DFT results

Crystal & Symmetry & Method & Result \\
\hline
S$_{3}$SbSc & P2$_{1}$/m & Boltzmann equation in r2SCAN+rVV10 & fraction of the phonon thermal conductivity carried by interband tunneling at 300 K (r2SCAN BTE) 3.68 %; r2SCAN Boltzmann-equation mean phonon linewidth relative to frequency at 300 K 1.67 % \\
Hg$_{5}$IrY$_{6}$ & Immm & DFT (r2SCAN) & K$_{0}$ 80 GPa \\
Ag$_{2}$CrO$_{2}$ & P$\bar{3}$m1 & r2SCAN+U & K$_{0}$ 140 GPa \\
(001) C$_{4}$Ti$_{2}$V$_{3}$ surface & C2/m & DFT (r2SCAN) & vacuum work function 3.07 eV \\